AM05 predicts that Pu4LaCo3 (space group I4/mcm) (remark: doubtful: it includes the strain energy of another functional's geometry) has a ΔHf of -0.02 eV/atom. PBEsol gives C2N2Te (space group Cmce, orthorhombic) (remark: doubtful: it includes the strain energy of another functional's geometry) a ΔHf of 0.74 eV/atom. PBEsol predicts that Mg2HgBeTe4 (space group P3m1, trigonal) has a ΔHf of -0.45 eV/atom. r2SCAN gives Ti4Pd2Si3Ge (space group Amm2, orthorhombic) a ΔHf of -0.77 eV/atom. SCAN+rVV10 predicts that SrCoNiP2 (space group F222, orthorhombic) (F222-type ordering) (remark: doubtful: it includes the strain energy of another functional's geometry) has a ΔHf of -0.85 eV/atom. SG4 predicts that In4HgS3 (space group P2/c, monoclinic) (remark: doubtful: it includes the strain energy of another functional's geometry) has a ΔHf of -0.30 eV/atom. TM predicts that TlCuBrI (space group P3m1, trigonal) (remark: doubtful: it includes the strain energy of another functional's geometry) has a ΔHf of -0.43 eV/atom. r2SCAN predicts that ScPt5Sb (space group P4/mmm, tetragonal) has a ΔHf of -0.82 eV/atom. r2SCAN gives MgHfCo2 (space group Fm-3m, cubic) a ΔHf of -0.15 eV/atom. MACE-MPA-0 (machine-learned potential) gives FePtPdNi (space group Pmm2, orthorhombic) a ΔHf of -0.15 eV/atom. HSE06+D3(BJ) gives C6H8N3S5Re (space group P-1, triclinic) a ΔHf of -0.14 eV/atom. PET-OMat-S (machine-learned potential) gives MoV2Te4 (space group C2/m, monoclinic) a ΔHf of -0.17 eV/atom. PBEsol predicts that MgCdSe2 (space group P-6m2) has a ΔHf of -0.82 eV/atom. TPSS gives Ti2C (space group P-3m1) (remark: doubtful: it includes the strain energy of another functional's geometry) a ΔHf of -0.70 eV/atom. r2SCAN gives KNa2Au3AsP (space group Cm, monoclinic) (Cm-type ordering) (remark: doubtful: it includes the strain energy of another functional's geometry) a ΔHf of -0.51 eV/atom. PBEsol gives Sb3Te2S2 (space group C2/m, monoclinic) a ΔHf of -0.08 eV/atom.